1. rock-salt ScS, scandium-site tungsten (W_{Sc}), sublattice concentration 1/16: DFT-PBEsol N(E) within ~0.4 eV of E_F 0.526 states/eV per atom
2. Pt2Al [Pnma], Sn substituting for Pt (site 1 of 2), 1 in 16: DFT-PBEsol N(E) within ~0.4 eV of E_F 0.308 states/eV per atom
3. MgCu6O8 [Fm-3m, #225], neutral magnesium self-interstitial (Mg_{i}), 30-atom simulation cell: mBEEF N(E) within ~0.4 eV of E_F 0.399 states/eV per atom
4. TaAl2 [Pnma, #62]: EV93 N(E) within ~0.4 eV of E_F 0.393 states/eV per atom
5. VCo3 [Pm-3m, #221], vanadium-site bismuth (Bi_{V}), sublattice concentration 1/8: BEEF-vdW N(E) within ~0.4 eV of E_F 1.168 states/eV per atom
6. Mg2AuAg [P4/mmm]: DFT-PBEsol N(E) within ~0.4 eV of E_F 0.284 states/eV per atom
7. AgTeCl6 [Fm-3m, #225]: DFT-HSE06 N(E) within ~0.4 eV of E_F 0.125 states/eV per atom
8. L12 Pt3In [Pm-3m, #221]: vdW-DF2 N(E) within ~0.4 eV of E_F 0.838 states/eV per atom
9. Pd5CuSn2 [Pbam]: vdW-DF3-opt2 N(E) within ~0.4 eV of E_F 0.371 states/eV per atom
10. Pt2B [P63/mmc], S substituting for B, 1 in 8: r2SCAN+SOC N(E) within ~0.4 eV of E_F 0.428 states/eV per atom
11. PtCu8 [I4/mmm], neutral Cu vacancy (next to 10 Cu and 2 Pt), 27-atom cell: DFT-r2SCAN N(E) within ~0.4 eV of E_F 0.315 states/eV per atom
12. Hf2Ta5C7 [R-3m, #166]: HSEsol N(E) within ~0.4 eV of E_F 0.222 states/eV per atom